DFT results

crystal  space group  functional  result
Ta5Au  C2/m  r²SCAN  density ρ 17.08 g/cm³; mean distance to the closest neighbouring atom 2.838 Å; a-axis length 10.26 Å; lattice parameter b 3.468 Å; unit cell dimension c 6.352 Å; β angle of the conventional unit cell 108.6 degrees
MgNi5Al2  I4/mmm  r²SCAN  density ρ 6.591 g/cm³; mean distance to the closest neighbouring atom 2.441 Å; a-axis length 3.945 Å; unit cell dimension c 12.04 Å; ⟨d⟩ from the Ni site to its 12 NNs 2.590 Å